compound & symmetry & method & remark & result \\
\hline
CuPmCaSe$_3$ & P2$_1$/m, monoclinic & r2SCAN+rVV10 & - & electron density of states mass 1.3 m_e; effective density of conduction states at 300 K 3.6e+19 per cm³; distance to the next conduction band 0.52 eV; hole mass 1.1 m_e; hole density of states mass 4.0 m_e; effective density of valence states at 300 K 2e+20 per cm³ \\
GdSCl & P2$_1$/c, monoclinic & r2SCAN+rVV10 & - & band centre from the valence band top (filled shells, Cl 3p) -3.13 eV \\
Sc3Zn2Al2 & C2/m & r2SCAN & - & plasma frequency 2.81 eV; rms Fermi velocity 3.79 ×10⁵ m/s; resistivity times mean free path 24.7 ×10⁻¹⁶ Ω m²; lowest plasma frequency 2.57 eV; highest plasma frequency 3.01 eV; resistivity times mean free path along best axis 21.8 ×10⁻¹⁶ Ω m² \\
Ge$_3$H & R$\bar{3}$m, rhombohedral & HSE06 & - & calculated band gap 0.82 eV \\
CuNdS$_2$ & P2$_1$/c, monoclinic & HSE06 & 4f levels left out & calculated least direct gap 2.06 eV \\
9R-NiCsF$_3$ & - & HSE06 & - & calculated band gap 6.10 eV \\
ZnAu$_3$Ca$_2$Si$_4$ & P$\bar{4}$m2, tetragonal & r2SCAN & - & interband ε2 (3 eV) 15; interband ε2 (5 eV) 7.5 \\
FeCo3Sb12 & R-3 & r2SCAN & - & bulk modulus 88 GPa \\
Mn$_2$La$_2$C$_2$N & C2/m, monoclinic & r2SCAN+SOC & - & magnetic anisotropy constant 0.52 MJ/m³; magnetic anisotropy energy 0.16 meV per magnetic atom \\
C$_{22}$H$_{20}$CuN$_4$O$_6$ & P$\bar{1}$, triclinic & r2SCAN+rVV10 & - & effective density of valence states at 300 K 7.3e+20 per cm³; distance to the next valence band of its spin 0.81 eV; distance to the valence top of the other spin 0.71 eV \\
PtSrTeO$_6$ & P312, trigonal & r2SCAN+SOC & - & r2SCAN gap with the coupling 2.60 eV \\
Au$_5$Cu$_6$Sb & Immm, orthorhombic & r2SCAN & - & electrons per atom (filled shells, Sb 5p) 3.8; band centre from the Fermi level (filled shells, Sb 5p) -4.46 eV \\
Zn$_2$AgMg$_4$Sr & R$\bar{3}$m, rhombohedral & r2SCAN & - & wavelength (dip in reflectance) 700 nm; reflectance (dip in reflectance) 72 % \\
Rh$_7$Ti$_4$Ge$_6$ & Im$\bar{3}$m, cubic & r2SCAN & - & elastic constant (C11) 311 GPa; elastic constant (C12) 134 GPa; elastic constant (C44) 88.6 GPa \\
Mn$_2$TlK$_3$Br$_8$ & P$\bar{3}$m1, trigonal & r2SCAN+U+rVV10 & - & distance to the next valence band of its spin 0.30 eV \\
AmLi$_8$O$_6$ & R$\bar{3}$, rhombohedral & r2SCAN & - & nearest neighbours (Li–O) 1.88 Å; nearest neighbours (Am–O) 2.24 Å \\